DFT results

When cubic BeTe(100)/cubic BaO(100), fit 2 is calculated with r²SCAN+rVV10 with HSE06 band edges, the hole barrier from the film into the substrate is 2.44 eV and the electron barrier from the substrate into the film is 1.60 eV.